DFT results

| Formula | Space group | System | Theory | Remark | Result |
|---|---|---|---|---|---|
| La₃RuIn | - | (10-10) thin film, ≈13-Å-thick layer with the outermost La substituted by Sc, indices in the ordered crystal's lattice basis | DFT (PBEsol) | - | N(E) within ~0.2 eV of EF 0.858 states/eV per atom |
| K2IrBr6 | Fm-3m | (111) surface, 17.6 Å film | DFT (PBEsol) | - | N(E) within ~0.2 eV of EF 0.886 states/eV per atom |
| Ca₂Pd₆Ge₃ | P-62m | (10-10) surface, 6.3 Å slab | DFT (PBEsol) | - | N(E) within ~0.2 eV of EF 0.490 states/eV per atom |
| Co2Ag2Cu | - | (001) film, about 11 Å thick (on the ordered crystal's own axes), with In for the outermost Ag | DFT (PBEsol) | - | N(E) within ~0.2 eV of EF 1.128 states/eV per atom; spin polarization P close to the Fermi level -65.59 %; largest atomic spin magnetic moment 1.714 μ_B |
| CaCu₉Cd₂ | P4/mbm | (100) surface, 8.3 Å slab | r2SCAN+SOC | - | N(E) within ~0.2 eV of EF 0.335 states/eV per atom |
| TaNb₂C₂ | R-3m | (11-20) surface, 9.4 Å slab | HSEsol+SOC | - | N(E) within ~0.2 eV of EF 0.464 states/eV per atom |
| SrScPd₂Al | I-4m2 | (100) surface, 8.5 Å slab | vdW-DF | doubtful | N(E) within ~0.2 eV of EF 0.756 states/eV per atom |
| ScAgGa | - | (100) film, about 9 Å thick ({11-20} on the underlying hexagonal axes), with Pd for the outermost Ag | DFT (PBEsol) | - | N(E) within ~0.2 eV of EF 0.779 states/eV per atom |
| Zr₃AlN | Cmcm | - | WC | - | N(E) within ~0.2 eV of EF 0.620 states/eV per atom |
| BaRhGe₃ | I4mm | (100) surface, 6.8 Å slab | DFT (PBEsol) | - | N(E) within ~0.2 eV of EF 0.501 states/eV per atom |
| TaMnCo₂ | Fm-3m | (110) surface, 6.2 Å slab | DFT (PBEsol) | - | N(E) within ~0.2 eV of EF 0.714 states/eV per atom; spin polarization P close to the Fermi level 0.53 %; largest atomic spin magnetic moment 3.562 μ_B |
| CrPdAs | P-62m | - | r2SCAN meta-GGA | - | N(E) within ~0.2 eV of EF 0.148 states/eV per atom; spin polarization P close to the Fermi level 36.42 %; largest atomic spin magnetic moment 3.195 μ_B |
| LaScGa₂ | Fm-3m | - | HISS | - | N(E) within ~0.2 eV of EF 0.359 states/eV per atom; mean carrier speed at the Fermi energy 6.845 10⁵ m/s |
| VSiSb | P4/nmm | - | HSE12s | - | N(E) within ~0.2 eV of EF 0.117 states/eV per atom |
| NbNi2Al | P4/mmm | (110) surface, 5.9 Å film | DFT (PBEsol) | doubtful | N(E) within ~0.2 eV of EF 0.646 states/eV per atom |
| ScMn₂Ga₄ | I4/mmm | (101) surface, 11.9 Å slab | DFT (PBEsol) | - | N(E) within ~0.2 eV of EF 0.626 states/eV per atom; spin polarization P close to the Fermi level -12.47 %; largest atomic spin magnetic moment 2.860 μ_B |
| SrMg₂Cu₂Sn₂ | R-3m | (11-20) surface, 11.2 Å slab | HSE06 hybrid DFT | - | N(E) within ~0.2 eV of EF 0.190 states/eV per atom |
| Ta₆NbCo₆ | R-3m | (10-11) surface, 8.4 Å slab | DFT (PBEsol) | - | N(E) within ~0.2 eV of EF 1.300 states/eV per atom |
| TiAl₃N₄ | I4/mmm | (100) surface, 8.2 Å slab | optB88-vdW | - | N(E) within ~0.2 eV of EF 0.307 states/eV per atom |
| PtV₂Te₆ | C2/m | 2D slab, 1L nanosheet | HISS | - | N(E) within ~0.2 eV of EF 0.246 states/eV per atom; spin polarization P close to the Fermi level 13.83 %; largest atomic spin magnetic moment 2.008 μ_B |
| WTiO4 | I41md | (110) surface, 11.9 Å film | DFT-LDA | - | N(E) within ~0.2 eV of EF 0.489 states/eV per atom |
| Hf₆CuTe₂ | - | (10-10) thin film, ≈13-Å-thick layer with the outermost Hf substituted by Zr, indices in the ordered crystal's lattice basis | DFT (PBEsol) | doubtful: the cells may be in different spin or electronic states, so their differences needn't come from the stated change | N(E) within ~0.2 eV of EF 0.848 states/eV per atom |
| WMoPt₄ | P4/mmm | (110) surface, 7.8 Å slab | r2SCAN+SOC | - | N(E) within ~0.2 eV of EF 0.840 states/eV per atom |
| TiV₃ | Cmcm | - | r2SCAN meta-GGA | - | N(E) within ~0.2 eV of EF 1.542 states/eV per atom |